FeRhF6 (R-3)
functional: r2SCAN+U
avg. spin mag. moment per Fe (own + induced): 5 μB

MoF₅ (molybdenum pentafluoride) (Pbcm, orthorhombic)
functional: r2SCAN+U+rVV10
avg. spin mag. moment per Mo (own + induced): 1 μB

HfCr2CP (Cmcm)
functional: r²SCAN
avg. spin mag. moment per Cr (own + induced): 1.1 μB

CrSn2 (Fddd)
functional: r²SCAN
avg. spin mag. moment per Cr (own + induced): 3.26 μB